Computed values

PbSiGe$_{18}$ (#6) by DFT-PBEsol → mixing energy relative to SiGe$_{9}$ and PbGe$_{9}$ in the R3m structure 0.326 meV/atom